Computed values

According to r2SCAN+U, BaMg2Mo3O12 (P213) has a magnetic moment of 0.00 μB per atom. According to HSEsol, Li2BaAs2 (I4/mmm) has a ΔEf of -1.01 eV atom⁻¹.